Task: estimate the r2SCAN result for Co3NiSn2 [P-3m1].
Answer: enthalpy of formation 0.12 eV per atom